First-principles data

| compound | symmetry | system | theory | remark | ionization potential [eV] | observed |
|---|---|---|---|---|---|---|
| (100)-oriented InGa4P2As3 surface | I-4m2 | 8.0 Å thick film | r2SCAN+D4 | - | 5.27 | - |
| CdNiF4 | - | slab model of the (010) surface, ~10 Å thick ({110} of the parent tetragonal lattice) | r2SCAN | - | 6.88 | - |
| PbO2 | - | (110) film, about 9 Å thick, with S for the outermost O | HSE06 | - | 7.57 | - |
| (010)-oriented SrWO4 surface | P2/c | 17.3 Å thick film | r2SCAN | - | 7.28 | - |
| (001)-oriented ScSeS surface | C2/m | 15.1 Å thick film | PBEsol | - | 5.04 | - |
| LiScF4 | I41/a | (001) surface, 5.0 Å film | LDA | - | 9.25 | - |
| LaCuS2 | P3m1 | (11-20) surface, 6.1 Å film | HSE12 | - | 4.91 | - |
| (110)-oriented V2AuS4 surface | Imm2 | 12.3 Å thick film | rMS-RPBEl | - | 4.61 | - |
| (001)-oriented Gd2S3-type Y2O3 surface | - | 12.8 Å thick film | r2SCAN | - | 4.23 | - |
| (110)-oriented YTaO4 surface | I41md | 12.2 Å thick film | HSEsol | - | 8.10 | - |
| SnBiSbTe4 | P2/m | two-dimensional crystal, 1 layer thick | SG4 | - | 4.83 | - |
| (100)-oriented Mg3Hf2TiN6 surface | C2/m | 19.8 Å thick film | optB86b-vdW | - | 4.13 | - |
| ordered HfS1.6Se0.4 | C2/m | two-dimensional crystal, 1 layer thick | rVV10 | - | 6.22 | - |
| (100)-oriented CdHg2STe2 surface | Imm2 | 4.5 Å thick film | rev-vdW-DF2 | - | 5.13 | - |
| (100)-oriented Y2VAsO8 surface | I-4m2 | 3.5 Å thick film | EV93 | - | 6.60 | - |
| Cr2TeO6 | - | (001) film, about 9 Å thick | rMGGAC | - | 7.31 | - |
| AsP3 | Cm | two-dimensional crystal, 2 ML | MVS | doubtful | 6.09 | - |
| (010)-oriented ordered In0.5Ga0.5Sb surface | Pmc21 | 7.7 Å thick film | HSE06 | - | 4.84 | - |
| (010)-oriented TiGeN2O surface | Cc | 6.0 Å thick film | HISS | - | 6.63 | - |
| (100)-oriented K2CdSbH surface | P21/m | 14.1 Å thick film | PBEsol | - | 2.05 | - |
| (10-10)-oriented Cs2PbF6 surface | P-3m1 | 11.1 Å thick film | PBEsol | - | 7.51 | - |
| (11-20)-oriented SrAuAs surface | P63/mmc | 8.9 Å thick film | PBEsol | - | 3.76 | - |
| In2SiS3 | P-1 | sheet, 3 layers | r2SCAN+rVV10 | - | 5.00 | - |
| MgAcReO6 | P312 | (11-20) surface, 5.2 Å film | TASK | - | 6.25 | - |
| BeHgZnTe3 | Imm2 | (010) surface, 4.3 Å film | MS1 | - | 5.01 | - |
| TiSnS4 | P21/c | (001) surface, 6.1 Å film | HSE06 | doubtful: the cells may differ in a second way, such as a distortion that only some of them made, so their differences needn't come from the stated change | 5.91 | - |
| Bi2O2Se | C2/c | (001) surface, 5.7 Å film | LDA | - | 6.14 | Bi2O2Se (I4/mmm): ionisation energy = 5.1 eV (n-type, valence band level) |
| (110)-oriented FrRbMnF6 surface | F-43m | 9.4 Å thick film | HISS | - | 10.32 | - |
| (010)-oriented CsNa2F3 surface | Immm | 11.4 Å thick film | r2SCAN+SOC | - | 6.34 | - |
| IrSF | P3m1 | two-dimensional crystal, 1 layer thick | MS2 | doubtful | 5.87 | - |
| Pt3PdS8 | R-3m | two-dimensional crystal, 2 ML | rev-vdW-DF2 | - | 6.12 | - |
| PdGeS3 | - | two-dimensional crystal | PBEsol | doubtful: this method may have relaxed the cell to another structure than the given one | 6.22 | - |